Computed values

We ran LDA on monoclinic Ba2 Ge1 Pb1 S8 Sr2 [Pm] (remark: doubtful: it includes the strain energy of another functional's geometry) and found that its mixing enthalpy with respect to P21/m BaSrGeS$_4$ and P21/m BaSrPbS$_4$ is 8.671 meV/atom.